Computed values

crystal  space group  system  method  remark  result
Nb3Mo2CrC2N4  Cm, No. 8  -  DFT-PBEsol  doubtful  ΔH_mix relative to Nb3Mo2CrN6 (C2/m) and Nb3Mo2CrC6 (C2/m) -29.37 meV per atom
CsPbBr3  R-3c, No. 167  Pb-site Ga (Ga_Pb), on 1 of 6 sublattice sites  DFT-HSE06  doubtful  calculated widest band gap in the vicinity of the Fermi level 0.921 eV; net spin magnetic moment per cell 0.500 Bohr magnetons; largest single-site spin moment (m_max) 0.183 Bohr magnetons
Ti2IrGe2  P4/mnc  -  DFT-r2SCAN  -  lattice parameter a 6.415 Å; lattice parameter c 7.421 Å
Ba2AuCu  Amm2, No. 38  -  DFT-PBEsol  -  mean atomic volume 31 Å³/atom
Ca2Ta2O7  Fd-3m, No. 227  Ca-site Re (Re_Ca), on 1 of 8 sublattice sites  DFT-HSE06  -  substitution energy E_sub 7.9 eV
Hf4Se5Te3  Pm  -  TM  -  calculated electronic band gap 0.0 eV
ordered Sn0.375Ge0.625  P-43m, No. 215  -  DFT-r2SCAN  -  lattice parameter a 6.020 Å
Ir5Co4  I4/mmm, No. 139  (110) slab, film thickness 11.0 Å  DFT-r2SCAN  not the ground state  E_surf 2.7 J m⁻²
RuAl2  I4/mmm, No. 139  Al-site Sb (Sb_Al), on 1 of 32 sublattice sites  r2SCAN+rVV10  -  substitution energy E_sub 2.3 eV
MgAl2GeO6  C2/c, No. 15  Mg-site Ag (Ag_Mg), on 1 of 4 sublattice sites  DFT-r2SCAN  -  net spin magnetic moment per cell 1 Bohr magnetons; largest single-site spin moment (m_max) 0.435 Bohr magnetons
CsRbTeF6  P3, No. 143  neutral Li in an interstitial position (Li_i), periodic cell with 27 atoms  DFT-HSE06  -  greatest distance moved by any host atom 0.918 Å
In2W3O12  Pbcn  (100) surface, 13.5 Å film  DFT-PBEsol  -  VBM depth below vacuum 8.2 eV
BaZnSn  P63/mmc, No. 194  (11-20) slab, film thickness 4.6 Å  DFT-PBEsol  -  E_vac − E_CBM 2.8 eV
Ca2Mg2SiGe  Imma  -  SevenNet-0 (machine-learned potential)  -  Hill-averaged shear modulus G_H 18.68 GPa; VRH-averaged elastic modulus E 49.86 GPa; highest zone-center phonon frequency of the computed cell 259.8 cm-1; ΔH_mix relative to CaMgGe (P4/nmm) and CaMgSi (P4/nmm) 1.004 meV per atom; ν_H 0.334; longitudinal wave velocity of the polycrystalline aggregate 5.283 km s⁻¹
Zr3Mn3Ge2Si  P-62m  -  PBEsol+DMFT  -  largest long-lived d-shell local moment in the paramagnetic state 1.838 Bohr magnetons; instantaneous d-shell moment (maximum over sites) 2.618 Bohr magnetons; quasiparticle mass enhancement factor m*/m_b 3.329
Tl2Pb2Se3  C2/m  (110) surface, 12.4 Å film  r2SCAN+SOC  doubtful: it includes the strain energy of another functional's geometry  E_surf 0.2 J m⁻²